First-principles data

GGA-PBEsol run on Co2Ag2In3Sb3 in P3m1, at p = 2 GPa finished: electronic DOS in a window of about ±0.2 eV centered on the Fermi energy = 0.522 states/eV per atom
TM run on D019 GaFe3, collinear up-up-down state finished: electronic DOS in a window of about ±0.2 eV centered on the Fermi energy = 1.030 states/eV per atom, near-E_F spin polarization = 15.27 %, maximum atom-resolved spin moment = 2.293 μ_B, energy referenced to the calculation started from parallel spins = 232.6 meV per Fe atom; vs experiment: GaFe3 (Fm-3m): ordered moment 1.5 μB (for Fe, 298 K, site A)